{"compound": "Hf2NiGa3", "space_group": "R-3m, rhombohedral", "system": "(12-32) facet", "method": "r²SCAN", "surface energy [J/m2]": 1.8}
{"compound": "TlTeS", "space_group": "P2_1, monoclinic", "system": "(100) facet", "method": "r²SCAN+rVV10", "surface energy [J/m2]": 0.2}